{"formula": "Nb5Se4", "sg": "I4/m", "xc": "optB88-vdW", "remark": "doubtful: the average over energy may be far from the value at the Fermi level itself, and can even change the other way", "electronic DOS in a window of about ±0.4 eV centered on the Fermi energy [states/eV per atom]": 0.575}
{"formula": "Sn3Ge5Se5Te3", "sg": "Cm", "case": "As_Se (site 1 of 4), on 1 of 10 sublattice sites", "xc": "r2SCAN+rVV10", "unit cell dimension a [angstrom]": 9.430, "cell parameter along the b axis [angstrom]": 8.006, "c-axis lattice parameter [angstrom]": 12.15, "avg. dopant–NN distance (3 neighbors) [angstrom]": 2.626, "relative variation of the volume per atom [%]": -0.917}
{"formula": "Mn2InTaO6", "sg": "R3", "case": "S_O (site 1 of 2), on 1 of 24 sublattice sites", "xc": "r2SCAN meta-GGA", "M_tot per cell [Bohr magnetons]": 0.000, "largest on-site spin moment [Bohr magnetons]": 4.314}
{"formula": "Sc2Cu2Sn (100)", "sg": "P4/mbm", "case": "film 10.6 angstroms in thickness", "xc": "r2SCAN meta-GGA", "calculated band gap Eg [eV]": 0.0}
{"formula": "Ag2Cu3", "sg": "I4/mmm", "xc": "MS0", "electronic DOS in a window of about ±0.2 eV centered on the Fermi energy [states/eV per atom]": 0.293}
{"formula": "hexagonal YH3O3 (0001)", "case": "film 8.7 angstroms in thickness", "xc": "DFT (PBEsol)", "electron affinity (EA) [eV]": 1.5}
{"formula": "La3CoAl3Sn2 (10-10)", "sg": "P-62m", "case": "film 19.2 angstroms in thickness", "xc": "DFT (PBEsol)", "surface energy σ [J/m2]": 0.9}
{"formula": "CrRh2Co", "sg": "I4/mmm", "xc": "r2SCAN meta-GGA", "mean atomic volume [Å^3/atom]": 13}
{"formula": "RuCoNi2", "sg": "R-3m", "xc": "mTASK", "electronic DOS in a window of about ±0.2 eV centered on the Fermi energy [states/eV per atom]": 1.123, "average Fermi velocity [10⁵ m/s]": 3.404, "spin polarization near EF [%]": -45.40, "largest on-site spin moment [Bohr magnetons]": 2.103}
{"formula": "TaTi2C2Si", "sg": "P-3m1", "case": "neutral Ti_Si, 48-atom supercell, referenced to the pure elements", "xc": "HSE06 hybrid DFT", "remark": "doubtful: it includes the strain energy of another functional's geometry", "E_form [eV]": 1.5}
{"formula": "ZrTiCSe", "sg": "P63mc", "case": "Si substituting for C, 1 in 8", "xc": "TM", "electronic DOS in a window of about ±0.4 eV centered on the Fermi energy [states/eV per atom]": 0.321}
{"formula": "ordered W0.8Mo0.2C", "sg": "P-6m2", "xc": "PET-OMAD-S (machine-learned potential)", "ΔHf [eV atom⁻¹]": -0.2}
{"formula": "Ta3Ir", "sg": "Pm-3n", "case": "Mn_Ta, on 1 of 24 sublattice sites", "xc": "PET-OMat-S (machine-learned potential)", "substitution energy [eV]": 0.6}
{"formula": "Zr2Pt3Si4", "sg": "P21/c", "case": "neutral Si_Pt (7-fold site), 36-atom supercell, referenced to the pure elements", "xc": "SevenNet-l3i5 (machine-learned potential)", "E_form [eV]": 2.1}
{"formula": "Ba3Zn4Si4", "sg": "C2/m", "xc": "HSE12s", "electronic DOS in a window of about ±0.4 eV centered on the Fermi energy [states/eV per atom]": 0.240}
{"formula": "RbAg2PS2Se2", "sg": "C2", "xc": "mTASK", "calculated largest spacing between adjacent energy levels near the Fermi level [eV]": 1.978, "calculated energy separation between the highest filled and lowest empty states [eV]": 1.978}